Computed values

- BiSbTe3 in P2/m, No. 10, vanadium-for-Sb substitution, alloy with an ordered atomic arrangement: HSE06 hybrid DFT (remark: this charge state isn't settled) nearest-neighbour V–Te distance, charge state -1 2.90 Å, distance of the V atom from the lattice site, charge -1 0.19 Å